Computed values

At the PBEsol level, a neutral Se vacancy in Rh3Pb2Se2 [R-3m] (28-atom cell) shows a N(E) within ~0.4 eV of EF of 0.541 states/eV per atom. At the revTPSS level, Si2GeC [No. 115] shows a N(E) within ~0.4 eV of EF of 0.201 states/eV per atom.